Calculated properties

Ru(0001), with a quarter layer of O in hcp hollows (2×2), reaction Ru(EtCp)2 → C14H17Ru* + H* (by C-H scission, with the H going to the surface's O; Ru(EtCp)2 = bis(ethylcyclopentadienyl)ruthenium) at a full inhibitor layer of aniline (bound by aniline → C6H6N* + ½ H2; 4.0 per nm²), 1.76 nm² cell, gas at 10 Pa; transition-state theory on optB88-vdW//r2SCAN+rVV10 (remark: not checked against measurements; the inhibitors move aside, over an unknown barrier; with estimated vibrations); log10 of the rate constant from the adsorbed state in s⁻¹ at 250 °C -8.8
amorphous HfO₂ surface bearing 6.7 OH groups per nm², reaction O-[C8H11O2Si]* + HfCp(NMe2)3 → O-Hf(C5H5)(NMe2)2* + [C8H11O2Si]NMe2* (HfCp(NMe2)3 = (cyclopentadienyl)tris(dimethylamido)hafnium) at a full inhibitor layer of trimethoxy(phenyl)silane (bound by SiPh(OMe)3 + H* → SiC8H11O2* + CH4O; 2.5 per nm²), less one molecule per cell,, 1.19 nm² cell; optB88-vdW//r2SCAN+rVV10 (remark: not checked against measurements; an unconfirmed saddle; one patch of a glass that a learned potential made; other bonds change too; the reference layer relaxed to a lower form); transition-state energy referenced to the reactants at infinite separation 0.77 eV; ETS − EIS, with the adsorbed state as initial state (IS) 2.15 eV